crystal & symmetry & system & method & remark & result \\
\hline
tungstenite (WS$_{2}$) & P6$_{3}$/mmc & As substituting for W & HSE06 & - & d$_{min}$(As–S), q = 0 2.38 Å; arsenic displacement from the lattice site in the 0 charge state 0.39 Å; d$_{min}$(As–S), q = -1 2.37 Å; arsenic displacement from the lattice site in the -1 charge state 0.39 Å \\
wurtzite CdS & - & As interstitial & HSE06 & this charge state isn't settled & d$_{min}$(As–S), q = +3 2.31 Å; d$_{min}$(As–S), q = +1 2.28 Å; d$_{min}$(As–S), q = 0 2.24 Å; d$_{min}$(As–S), q = -1 2.28 Å \\
3R-MoS$_{2}$ & R3m & As interstitial & DD-RSH-CAM & - & d$_{min}$(As–S), q = +3 2.38 Å; d$_{min}$(As–S), q = +2 2.30 Å; d$_{min}$(As–S), q = +1 2.26 Å; d$_{min}$(As–S), q = -1 1.99 Å \\